First-principles data

| Formula | Case | Method | Remark | Energy change on desorption of the etch product [eV] |
|---|---|---|---|---|
| BaF$_2$ surface with (111) orientation | reaction Ba(py)* + 2 F* → Ba vacancy + BaF2(py)(g) (py = pyridine) at a top Ba atom (originally bonded to 7 F), surface unit cell of 1.48 nm² | ωB97M-V//r2SCAN+rVV10 | not checked against measurements | 6.00 |
| bare CaO(100) | reaction CaCl2(NH3)* + 2 H* (on O) → Ca vacancy holding 2 H + CaCl2(NH3)(g) at a top Ca atom (originally bonded to 5 O), 1.37 nm² cell | r2SCAN+rVV10 | not checked against measurements; a state may be metastable | 3.68 |
| bare monoclinic ZrO2(-111) | reaction Zr(tfac)4* + 4 H* (on O) → Zr vacancy holding 4 H + Zr(tfac)4(g) (tfac = trifluoroacetylacetonate) at a top Zr atom (originally bonded to 6 O), 1.33 nm² cell | rev-vdW-DF2//r2SCAN+rVV10 | not checked against measurements; a state may be metastable; crowded by its periodic images | 3.50 |
| ZnF$_2$ surface with (110) orientation | reaction Zn(DME)* + 2 F* → Zn vacancy + ZnF2(DME)(g) (DME = 1,2-dimethoxyethane) at a top Zn atom (originally bonded to 5 F), surface unit cell of 1.65 nm² | RPBE//r2SCAN+rVV10 | not checked against measurements | 1.61 |
| (01-12) surface of α-AlF$_3$ at its hexacoordinate site | reaction Al(PEt3)* + 3 F* → Al vacancy + AlF3(PEt3)(g) at a top Al atom (originally bonded to 6 F), surface unit cell of 1.92 nm² | RPBE//r2SCAN+rVV10 | not checked against measurements; a state may be metastable | 2.31 |
| CuCl surface with (110) orientation | reaction Cu(hfac)* → Cu vacancy + Cu(hfac)(g) at a top Cu atom (originally bonded to 3 Cl), surface unit cell of 1.60 nm² | RPBE//r2SCAN+rVV10 | not checked against measurements; the whole slab distorted, so it may not be the real surface | 0.29 |
| β-ZrF$_4$ (-111) facet | reaction Zr(NH3)2* + 4 F* → Zr vacancy + ZrF4(NH3)2(g) at a top Zr atom (originally bonded to 6 F), surface unit cell of 1.80 nm² | rev-vdW-DF2//r2SCAN+rVV10 | not checked against measurements; a state may be metastable | 2.29 |
| fluorinated α-Al2O3(0001), with 10.2 F per nm² | reaction Al(dmae)3* → Al vacancy + Al(dmae)3(g) (dmae = 2-dimethylaminoethoxide) at a top Al atom (originally bonded to 3 F and 3 O), in a rebuilt form of the surface, 1.37 nm² cell | r2SCAN+rVV10 | not checked against measurements; the surface has many rebuilt forms, and lower ones may exist | 7.52 |
| CuCl2(001) | reaction Cu(NMe2)2* → Cu vacancy + Cu(NMe2)2(g) at a top Cu atom (originally bonded to 4 Cl), 1.67 nm² cell | RPBE//r2SCAN+rVV10 | not checked against measurements; a lower magnetic state may exist; a state may be metastable; another spin state is close in energy; its electronic state is in doubt | -0.18 |
| LaCl$_3$ surface with (10-10) orientation | reaction LaBr* + 2 Cl* → La vacancy + LaCl2Br(g) at a top La atom (originally bonded to 8 Cl), surface unit cell of 1.96 nm² | r2SCAN+rVV10 | not checked against measurements | 4.96 |
| β-PbF$_2$ (111) facet | reaction Pb(py)* + 2 F* → Pb vacancy + PbF2(py)(g) (py = pyridine) at a top Pb atom (originally bonded to 7 F), surface unit cell of 1.35 nm² | HSE06-D3(BJ)//r2SCAN+rVV10 | not checked against measurements; the vacancy's form may be peculiar to r2SCAN+rVV10 | 2.94 |
| CdF2(111) | reaction Cd(NMe2)* + F* → Cd vacancy + CdF(NMe2)(g) at a top Cd atom (originally bonded to 7 F), 1.50 nm² cell | RPBE//r2SCAN+rVV10 | not checked against measurements; a state may be metastable | 1.59 |